Simulation summary

PBEsol+SOC run on ReWMoTaSe8 (Pmm2, #25) (remark: doubtful: it includes the strain energy of another functional's geometry) finished: enthalpy of mixing ΔH_mix from the Pmm2 end members TaMo2ReSe8 and TaW2ReSe8 = 0.205 meV/atom